Computed values

Formula & Symmetry & System & Method & Distance between Fe and its nearest neighbor O in the +3 charge state [Å] & Fe off-site displacement, q = +3 [Å] & Distance between Fe and its nearest neighbor O in the +2 charge state [Å] & Fe off-site displacement, q = +2 [Å] & Distance between Fe and its nearest neighbor O in the +1 charge state [Å] & Fe off-site displacement, q = +1 [Å] \\
\hline
Pb2ZrTiO6 & R3m & Fe on Pb's site, on the 3a site with 9 O neighbours at a mean 2.77 Å & HSE06 & 1.80 & 1.70 & 1.79 & 1.63 & 1.83 & 1.44 \\